Simulation summary

HSE06 predicts that low-density amorphous InGaZnO4 (mass density 4.75 g/cm³) containing an H_i defect (mean over 3 sites with 1 In + 1 Ga + 1 Zn around the hydroxyl's O) (remark: a learned potential made the glass; not checked against measurements) has a lowest single-hop barrier (charge +1, the proton moves to another O) of 0.73 eV.
HSE06 (relaxed in HSE06) predicts that hydrogen interstitial defect in a-Ga-Zn-O, Ga/Zn = 5/1 (mean over sites) (remark: a learned potential made the glass; not checked against measurements) has a lowest single-hop barrier (charge +1, the proton moves to another O) of 0.70 eV, a lowest single-hop barrier (charge -1, H moves among the metals) of 0.81 eV and a lowest single-hop barrier (charge -1, from H on metal to a hydroxyl) of 1.30 eV.
HSE06 (relaxed in HSE06) predicts that H at an interstitial site in amorphous In-Ga-Zn oxide (In:Ga:Zn = 1:1:4 at. ratio) (mean over sites) (remark: a learned potential made the glass; not checked against measurements; only 11 of 24 sites gave a value; in r2SCAN it would probably ionise first at some sites; a larger cell would probably lower r2SCAN's barrier at most sites) has a lowest single-hop barrier (charge -1, from H on metal to a hydroxyl) of 1.16 eV.
HSE06 predicts that molecular H2 trapped interstitially in an amorphous In/Ga/Zn oxide, In:Ga:Zn = 1:3:6 (mean over sites beside voids) (remark: a learned potential made the glass; not checked against measurements) has a lowest single-hop barrier (charge 0, from H2 to one H on metal and a hydroxyl) of 0.51 eV and a lowest single-hop barrier (charge 0, H2 moves to another place) of 0.96 eV.
HSE06 gives hydrogen interstitial defect in a-In-Zn-O, In/Zn = 1/5 (mean over 4 sites with 1 In + 1 Zn around the site) (remark: a learned potential made the glass; not checked against measurements; in r2SCAN it would probably ionise first at some sites; a larger cell would probably lower r2SCAN's barrier at some sites) a lowest single-hop barrier (charge -1, H moves among the metals) of 0.90 eV.
HSE06 gives an O vacancy in amorphous In-Ga-Zn oxide (In:Ga:Zn = 5:1:6) (mean over sites) (remark: a learned potential made the glass; not checked against measurements) a lowest single-hop barrier (charge +2, the vacancy moves) of 0.53 eV.
HSE06 predicts that hydrogen interstitial defect in a-Ga-Zn-O, Ga/Zn = 1/1 (mean over sites) (remark: a learned potential made the glass; not checked against measurements) has a lowest single-hop barrier (charge +1, the proton moves to another O) of 0.74 eV.
HSE06 predicts that hydrogen interstitial defect in a-Ga-Zn-O, Ga/Zn = 1/2 (mean over 3 sites with 1 Ga around the site) (remark: a learned potential made the glass; not checked against measurements; in r2SCAN it would probably ionise first at some sites) has a lowest single-hop barrier (charge -1, H moves among the metals) of 1.18 eV.
r2SCAN gives an O vacancy that has trapped two H in amorphous In–Ga–Zn oxide of composition In:Ga:Zn = 4:1:1 (mean over sites) (remark: a learned potential made the glass; not checked against measurements; in r2SCAN it would probably ionise first at some sites) a lowest single-hop barrier (charge 0, H moves among the metals) of 0.83 eV.
HISS gives hydrogen interstitial defect in a-In-Ga-O, In/Ga = 2/1 (mean over sites) (remark: a learned potential made the glass; not checked against measurements; in r2SCAN it would probably ionise first at some sites) a lowest single-hop barrier (charge -1, H moves among the metals) of 0.85 eV.
HSE06 gives an O vacancy holding one H in amorphous Ga-Zn oxide (Ga:Zn = 2:1) (mean over 4 sites with 2 Ga + 2 Zn around the site) (remark: a learned potential made the glass; not checked against measurements) a lowest single-hop barrier (charge +1, from H on metal to a hydroxyl) of 1.27 eV and a lowest single-hop barrier (charge +1, H moves among the metals) of 2.25 eV.
HSE06 predicts that H_O (one H on an O site) in amorphous In-Ga-Zn oxide with In:Ga:Zn = 2:1:1 (mean over 3 sites with 3 In + 1 Zn around the site) (remark: a learned potential made the glass; not checked against measurements) has a lowest single-hop barrier (charge +1, H moves among the metals) of 1.39 eV.